First-principles data

When electrons in SrGa2B2O7 (Cmcm) is calculated with HSE06 with spin–orbit coupling, the maximum PF/τ at 300 K is 2.7 ×10¹⁰ W/(m K² s), the maximum PF/τ at 600 K is 7.6 ×10¹⁰ W/(m K² s) and the maximum PF/τ at 900 K is 14 ×10¹⁰ W/(m K² s).

When α-NbO2 is calculated with r²SCAN, the vibrational free energy at 50 K is 67 meV per atom, the vibrational free energy at 100 K is 66 meV per atom, the vibrational free energy at 200 K is 58 meV per atom, the vibrational free energy at 298 K is 43 meV per atom, the vibrational free energy at 600 K is -40 meV per atom and the vibrational free energy at 1000 K is -205 meV per atom.